First-principles data

Calculations on the v_V^× defect (site 2 of 2) in V2W (P63/mmc, hexagonal) (36-atom cell, V-rich) with HSE06 (remark: doubtful: it includes the strain energy of another functional's geometry) yield a formation energy of 3.18 eV.

Calculations on the V_I^× defect (5-fold site) in Li2SnI4 (P-1, triclinic) (35-atom cell, from the pure elements) with HSE06 (remark: doubtful: it includes the strain energy of another functional's geometry) yield a formation energy of 2.08 eV.

Calculations on a neutral Fe vacancy (site 1 of 3) in Fe5Ga3 (Cmmm) (32-atom cell, Fe-rich) with r2SCAN+rVV10 (remark: doubtful: it includes the strain energy of another functional's geometry) yield a formation energy of 1.59 eV.

With optB88-vdW, we obtain for the Te_Se^× defect (3-fold site) in Ge3SSeTe (P1, triclinic) (36-atom cell, from the pure elements) (remark: doubtful: it includes the strain energy of another functional's geometry) a formation energy of 0.46 eV.

Calculations on the Mn_Au^× defect (site 3 of 4) in MnAu9Ag2 (P4/mmm, tetragonal) (24-atom cell, from the pure elements) with vdW-DF-C09 (remark: not the ground state; doubtful: it includes the strain energy of another functional's geometry) yield a formation energy of 0.24 eV.

Calculations on the V_Ir^× defect (site 2 of 3) in Ir5GaAl4 (P4/mmm, tetragonal) (40-atom cell, from the pure elements) with HSE06 (remark: doubtful: it includes the strain energy of another functional's geometry) yield a formation energy of 1.71 eV.

With r2SCAN+D3(BJ), we obtain for a neutral Br interstitial in HgBr2 (P-3m1) (27-atom cell, Br-rich) a formation energy of 1.26 eV.

Calculations on the H_i^× defect in Mo3Zn (Pm-3n, cubic) (32-atom cell, Mo-rich) with PBEsol yield a formation energy of -0.07 eV.

Calculations on a neutral W-on-Se antisite (site 1 of 2) in NbW4S8Se2 (Cm) (30-atom cell, from the pure elements) with r2SCAN (remark: doubtful: it includes the strain energy of another functional's geometry) yield a formation energy of 5.21 eV.

With PBEsol, we obtain for a neutral Sb interstitial in Ga5As4Sb (I-4) (40-atom cell, from the pure elements) a formation energy of 3.62 eV.

With HSE06, we obtain for the V_Ca^× defect in CaIr2Zn4 (I4/mmm, tetragonal) (28-atom cell, from the pure elements) (remark: doubtful: it includes the strain energy of another functional's geometry) a formation energy of 0.36 eV.

With PET-OMAD-S (machine-learned potential), we obtain for the V_Sn^× defect (next to 4 Si) in Sn2Si9C (P3m1, trigonal) (36-atom cell, from the pure elements) a formation energy of 1.10 eV.

With r2SCAN, we obtain for a neutral Ca vacancy (next to 11 Au and 5 Sn) in Ca3Au8Sn3 (P-1) (28-atom cell, from the pure elements) a formation energy of 3.19 eV.

Calculations on the F_i^× defect in CdZrF6 (Fm-3m, cubic) (32-atom cell, from the pure elements) with PBEsol yield a formation energy of 1.34 eV.

Calculations on a neutral Ga-on-Mo antisite in Hf2MoGa5 (I4/mmm) (32-atom cell, from the pure elements) with PET-MAD-S 1.6 (machine-learned potential) yield a formation energy of -0.60 eV.

Calculations on the Be_i^× defect in Be2CdZn2Se5 (R3m, rhombohedral) (40-atom cell, from the pure elements) with PET-MAD-S 1.6+D3(BJ) (machine-learned potential) yield a formation energy of 2.32 eV.

With PBEsol, we obtain for the V_Zr^× defect in Y3Zr2N4 (P-3m1, trigonal) (36-atom cell, from the pure elements) a formation energy of 5.36 eV.

With r2SCAN, we obtain for a neutral Se interstitial in Cd5ZnSeTe5 (Cm) (36-atom cell, from the pure elements) a formation energy of 0.49 eV.

With r2SCAN+rVV10, we obtain for the V_F^× defect (next to 1 Cr) in weberite-type Na2NiCrF7 (44-atom cell, from the pure elements) (remark: not the ground state; doubtful: it includes the strain energy of another functional's geometry) a formation energy of 5.47 eV.

Calculations on the V_Zn^× defect (8-fold site) in Mg5PtZn4 (P4/mmm, tetragonal) (40-atom cell, from the pure elements) with PBEsol yield a formation energy of 0.37 eV.

With LDA, we obtain for the V_Ba^× defect (9-fold site) in Ba2As (Pnma, orthorhombic) (24-atom cell, As-rich) (remark: doubtful: it includes the strain energy of another functional's geometry) a formation energy of -0.37 eV.

With MACE-MPA-0 (machine-learned potential), we obtain for the N_C^× defect in Nb3CN2 (R32, rhombohedral) (48-atom cell, from the pure elements) a formation energy of -1.50 eV.

Calculations on the Sn_Rh^× defect (10-fold site) in Rh5Sn7 (I4mm, tetragonal) (36-atom cell, Sn-rich) with OFR2 (remark: doubtful: it includes the strain energy of another functional's geometry) yield a formation energy of 0.83 eV.

Calculations on the V_B^× defect (9-fold site) in TaW2B4 (Immm, orthorhombic) (35-atom cell, from the pure elements) with PET-OMat-S (machine-learned potential) yield a formation energy of 0.47 eV.

Calculations on a neutral P vacancy (next to 1 Al and 3 Ga) in GaAl2P3 (P3m1) (24-atom cell, from the pure elements) with LDA (remark: doubtful) yield a formation energy of 3.36 eV.

With r2SCAN+D3(BJ), we obtain for the Ta_La^× defect (site 2 of 2) in KLa2TaO6 (R3, rhombohedral) (30-atom cell, from the pure elements) (remark: doubtful) a formation energy of 4.30 eV.

With PBEsol, we obtain for the V_Ba^× defect in Ba2AgAuAs2 (P-6m2, hexagonal) (24-atom cell, from the pure elements) (remark: doubtful) a formation energy of 4.04 eV.

Calculations on the V_Ge^× defect in Ti2Pd9Ge (P4/mmm, tetragonal) (48-atom cell, from the pure elements) with r2SCAN+D3(BJ) yield a formation energy of 2.12 eV.

Calculations on the Rh_i^× defect in SrRh4Ga6 (P-6m2, hexagonal) (33-atom cell, from the pure elements) with r2SCAN yield a formation energy of 1.51 eV.

With LDA, we obtain for the V_As^× defect (site 2 of 3) in Ga7P2As5 (I-4m2, tetragonal) (28-atom cell, from the pure elements) (remark: doubtful: it includes the strain energy of another functional's geometry) a formation energy of 2.99 eV.

Calculations on a neutral Al vacancy in Hf6RuAl2 (P-62m) (27-atom cell, from the pure elements) with PET-OMAD-S (machine-learned potential) yield a formation energy of 2.78 eV.

Calculations on the V_Si^× defect in NpSi2 (C2/c, monoclinic) (24-atom cell, Si-rich) with optPBE-vdW (remark: doubtful: it includes the strain energy of another functional's geometry) yield a formation energy of 0.76 eV.